Simulation summary

At the optB86b-vdW level, a substitutional nickel impurity at the rhodium site in tetragonal Mg5RhAg (space group P4/mmm, tetragonal) (1/4 substitution) (remark: doubtful: it includes the strain energy of another functional's geometry) shows a substitutional energy of 0.93 eV. At the DFT-HSE06 level, tetragonal CaRh2Al2 (space group P4/mbm, tetragonal) (remark: doubtful: it includes the strain energy of another functional's geometry) shows a formation energy per atom of -0.95 eV atom⁻¹. At the DFT (LDA) level, the monoclinic Ni5Cu6 (100) surface (space group C2/m, monoclinic) (12.2 Å thick) shows an E_vac − EF of 5.00 eV. At the DFT-PBEsol level, CdHg2Se2Te (space group Cmc21) (remark: without LO-TO splitting) shows a top zone-centre optical mode of 184 cm-1. At the DFT-r2SCAN level, the fcc iridium (311) surface (10.4 Å thick) shows a surface energy γ of 3.14 J m-2. At the DFT-PBEsol level, BaSr3Pd (space group I4mm) shows an electronic DOS in a window of about ±0.4 eV centered on the Fermi energy of 0.773 states/eV per atom. According to BEEF-vdW, L12 PtCu3 has an electronic DOS in a window of about ±0.4 eV centered on the Fermi energy of 0.439 states/eV per atom. At the DFT-PBEsol level, a substitutional copper impurity at the nickel site in hexagonal barium nickelate (space group P63mc, hexagonal) (1/6 substitution) shows a lattice parameter a of 5.591 angstrom, a unit cell dimension c of 4.806 angstrom, an average of the 6 shortest interatomic distances from the doping site of 1.928 angstrom and a change in cell volume per atom of 0.433 %. At the EAM (force field) level, the tetragonal TiCu4 (100) surface (space group I4/m, tetragonal) (8.7 Å thick) shows a surface energy γ of 1.76 J m-2. According to DFT-PBEsol, Sb substituting for Se (site 2 of 6) in BiAs3Se6 (space group P21/m) (1 in 24) has a computed energy gap between occupied and unoccupied states of 0.000 eV. According to DFT (LDA), Ga5AlN3As3 (space group P31m) has an electronic DOS in a window of about ±0.4 eV centered on the Fermi energy of 0.139 states/eV per atom. At the r²SCAN+SOC level, the (110) surface of Ti3TaIn2 (space group P4/mmm) (7.0 Å film) shows a surface energy γ of 1.76 J m-2.